compound, symmetry, system, method, remark, substitution energy [eV]
D019 MoIr3, -, "indium on the molybdenum site, substituted fraction x = 1/6", PBEsol, -, 1.26
ScGa2AlN4, Amm2, "Se substituting for N (next to 1 Al, 2 Ga and 1 Sc), 1 in 16", HSE06, -, 3.21
GaP, -, "palladium on the gallium site, substituted fraction x = 1/27", PBEsol, doubtful, 1.39
InSeS, No. 14, "cadmium on the indium site, substituted fraction x = 1/8", r²SCAN, -, 1.14
D022 VAl3, -, "arsenic on the vanadium site, substituted fraction x = 1/9", r²SCAN, -, 3.41
TaIr5Al4, No. 123, "titanium on the tantalum site, substituted fraction x = 1/4", PBEsol, doubtful, -0.25
Na3Sn2F6Cl, R-3c, "Pb substituting for Sn, 1 in 4", TM, doubtful: it includes the strain energy of another functional's geometry, 0.19
MgLaZn, No. 157, "gallium on the zinc site (next to 6 La and 3 Mg), substituted fraction x = 1/9", SevenNet-0 (machine-learned potential), -, -0.69
Ti4AuC2As, No. 187, "lithium on the gold site, substituted fraction x = 1/4", r²SCAN, -, 1.04
SrWO4, No. 15, "potassium on the strontium site, substituted fraction x = 1/4", MS-B86bl, doubtful: it includes the strain energy of another functional's geometry, 5.45
TiSn3S8, No. 164, "selenium on the sulfur site (site 3 of 4), substituted fraction x = 1/24", LDA, doubtful: it includes the strain energy of another functional's geometry, 0.37
Ag2HgSnSSe3, No. 8, "cadmium on the mercury site, substituted fraction x = 1/4", r2SCAN+D3(BJ)-ATM, -, -1.00
5H-CaAlSi, P-6m2, "Cd substituting for Ca (site 3 of 3), 1 in 15", r²SCAN, doubtful, 2.47
InGeS3, -, "cadmium on the indium site in a sheet, substituted fraction x = 1/8", PBEsol, -, 1.26
Au2Sn3, No. 167, "cadmium on the gold site, substituted fraction x = 1/12", HSE06, -, 0.76
Zn2Si2As3Sb, No. 5, "selenium on the antimony site, substituted fraction x = 1/4", PBEsol, -, -0.10
HgZn2S3, R3, "As substituting for S (site 2 of 4), 1 in 24", r²SCAN, -, 2.27
Y2ScTe2, No. 127, "hafnium on the yttrium site, substituted fraction x = 1/12", PET-MAD-S 1.6 (machine-learned potential), -, 1.73
Hf3V2Se9Te, No. 156, "gallium on the vanadium site (next to 6 Se), substituted fraction x = 1/6", rVV10, -, 0.93
In7P2As2Sb3, No. 119, "bismuth on the antimony site (site 1 of 2), substituted fraction x = 1/6", r²SCAN, -, 0.44
Ti2CoCu3Al2, Pm, "Hg substituting for Al (5-fold site), 1 in 8", r²SCAN, -, 1.33
PtAu3, P-6m2, "Ag substituting for Pt, 1 in 9", HSE06, doubtful, 0.10
SrRu2BGe2, No. 123, "potassium on the strontium site, substituted fraction x = 1/4", PBEsol, -, 1.62
MgCN2, No. 166, "platinum on the magnesium site, substituted fraction x = 1/16", PET-OMat-S (machine-learned potential), -, 5.32